Formula  Space group  Case  measured  Method  Surface energy σ [J/m²]
Ti₅Si₃B (101̄1)  P6₃/mcm  terminated by half a layer of Ti₂B, with TiSi beneath  -  r²SCAN  2.4
ZnBeSe₂ (110)  Pmc2₁  ZnBeSe₂-terminated, with ZnBeSe₂ beneath  -  r²SCAN  0.4
NaLi₃Ge₂ (101)  Pnma  Li-terminated, with Ge beneath  -  r²SCAN  0.6
LuTa₃O₉ (101̄)  P2₁/m  Lu-terminated, with 2 O beneath  -  r²SCAN  1.2
BiSb₇Te₁₂ (001)  C2/m  terminated by 8 Te, with BiSb₇ beneath  -  r2SCAN+rVV10  0.2
Ba₂CaOsO₆ (110)  Fm3̄m  terminated by 2 O, with Ba₂CaOsO₂ beneath  -  r²SCAN  1.0
HoPdAs (100)  Pnma  Ho-terminated, with Pd beneath  -  r²SCAN  1.5
K₂Ir(NH₃)Cl₅ (100)  Pnma  H-terminated, with NH₂ (out of NH₂Cl), Cl (out of NH₂Cl) and IrCl₂ beneath  -  r²SCAN  0.1
Mg₆Bi₂PN (111)  Fm3̄m  terminated by half a layer of P, with Bi beneath  -  r²SCAN  1.0
Ba2Mg3In5  P-4m2  (112) surface, ending in 2 In over Ba2Mg3In  -  r²SCAN  0.7
La₂Sb (101)  I4/mmm  terminated by half a layer of La, with La and Sb beneath  -  r2SCAN+rVV10  1.1
CaMn(CO3)2  R-3  (0001) surface, ending in half a plane of Ca over CO3  -  r2SCAN+U  0.8
U₂O₂Te (103)  I4/mmm  O-terminated, with U beneath  -  r²SCAN  0.7
magnesium tungsten oxide (MgWO₄)  P2/c  (221̄) slab, terminated by 0.5 O (out of MgWO₄), with MgWO₃.₅ (out of MgWO₄) and MgWO₄ beneath  -  r²SCAN  0.8
LaMg₂ZnP₃ (101̄0)  P6₃/mmc  terminated by Mg₂P (out of Mg₂ZnP₃), with ZnP₂ (out of Mg₂ZnP₃) and 2 La beneath  -  r²SCAN  0.8
TaNb2Ir  P42/mmc  (101) surface, ending in half a plane of Nb over TaNb  -  r²SCAN  3.1
Ti₂W₅ (112̄0)  R3̄m  Ti₂W₅-terminated, with Ti₂W₅ beneath  -  r²SCAN  3.0
boron trioxide-II (110)  -  BO-terminated, with O beneath  B2O3 (phase not stated): mean surface energy 0.096 J/m² (solid)  r²SCAN  0.6
La₆PS₅ (131)  C2/m  La₆PS₅-terminated, with La₆PS₅ beneath  -  r2SCAN+rVV10  0.8
alpha-NbPt₃ (001)  -  terminated by 2 Pt, with NbPt beneath  -  r²SCAN  1.9
FeRh₂Se₄ (201̄)  C2/m  Se-terminated, with Rh, Se and Fe beneath  -  r²SCAN  0.5
PrRh₂Ge₂ (103)  I4/mmm  Rh-terminated, with Ge beneath  -  r²SCAN  1.3
Ca₃Au (010)  Pnma  Ca-terminated, with CaAu beneath  -  r²SCAN  0.5
Zn₃MnSe₄ (102)  I4̄2m  Zn₃MnSe₄-terminated, with Zn₃MnSe₄ beneath  -  r²SCAN  0.4
Co₈Pt₃ (113)  C2/m  Co₈Pt₃-terminated, with Co₈Pt₃ beneath  -  r²SCAN  1.9
BaSrSi  Pnma  (001) surface, ending in Ba over Si  -  r²SCAN  0.5
Zr₂Ir (110)  I4/mcm  terminated by half a layer of Zr, with Zr beneath  -  r²SCAN  1.9
Sc₂SbTe (110)  P4/mmm  Sc₂SbTe-terminated, with Sc₂SbTe beneath  -  r2SCAN+rVV10  0.6
Li4PbO4  Cmcm  (112) surface, ending in Li over 2 O  -  r²SCAN  1.1
YVB4  Pbam  (010) surface, ending in 2 B over Y  -  r²SCAN  2.8
Ag₂RuO₂F₄ (201̄)  C2/m  terminated by 2 F, with Ag beneath  -  r2SCAN+rVV10  0.3
Zr₅TaN₆ (001)  C2/m  terminated by half a layer of Zr, with 3 N beneath  -  r²SCAN  2.6